First-principles data

DFT-r2SCAN predicts that CuPtMg₂ (space group Pmmm, #47) has a states at the Fermi level per eV per atom of its element (Pt 5d) of 0.18 and a states at the Fermi level per eV per atom of its element (Cu 3d) of 0.066. r2SCAN+rVV10 gives Ba3NbAs4 (space group Pnma) a states at the Fermi level per eV per atom of its element (Ba 5d) of 0.057, a states at the Fermi level per eV per atom of its element (Nb 4d) of 0.28, a states at the Fermi level per eV per atom of its element (As 4s) of 0.013 and a states at the Fermi level per eV per atom of its element (As 4p) of 0.13. DFT-r2SCAN gives Ti₄PSe₅ (space group C2/m, #12) a states at the Fermi level per eV per atom of its element (Ti 3d) of 0.89, a states at the Fermi level per eV per atom of its element (P 3p) of 0.029 and a states at the Fermi level per eV per atom of its element (Se 4p) of 0.16. r2SCAN+rVV10 predicts that Sr₁₂As₅N₂ (space group C2/m, #12) has a states at the Fermi level per eV per atom of its element (Sr 4d) of 0.22, a states at the Fermi level per eV per atom of its element (As 4s) of 0.017, a states at the Fermi level per eV per atom of its element (As 4p) of 0.081 and a states at the Fermi level per eV per atom of its element (N 2p) of 0.037. DFT-r2SCAN gives AuRu₂CoLa₆ (space group R3, #146) a states at the Fermi level per eV per atom of its element (La 5d) of 0.53, a states at the Fermi level per eV per atom of its element (La 4f) of 0.055, a states at the Fermi level per eV per atom of its element (Co 3d) of 0.27, a states at the Fermi level per eV per atom of its element (Ru 4d) of 0.23 and a states at the Fermi level per eV per atom of its element (Au 5d) of 0.037. DFT-r2SCAN gives ZnNiLa (space group C2/m, #12) a states at the Fermi level per eV per atom of its element (La 5d) of 0.91, a states at the Fermi level per eV per atom of its element (La 4f) of 0.12, a states at the Fermi level per eV per atom of its element (Ni 3d) of 0.39 and a states at the Fermi level per eV per atom of its element (Zn 3d) of 0.011. DFT-r2SCAN predicts that BiPt₂Pd (space group Imma, #74) has a states at the Fermi level per eV per atom of its element (Pd 4d) of 0.61, a states at the Fermi level per eV per atom of its element (Pt 5d) of 0.50, a states at the Fermi level per eV per atom of its element (Bi 6s) of 0.089 and a states at the Fermi level per eV per atom of its element (Bi 6p) of 0.38. DFT-r2SCAN gives ZrPS (space group P4/nmm, #129) a states at the Fermi level per eV per atom of its element (Zr 4d) of 0.60, a states at the Fermi level per eV per atom of its element (P 3p) of 0.14 and a states at the Fermi level per eV per atom of its element (S 3p) of 0.088.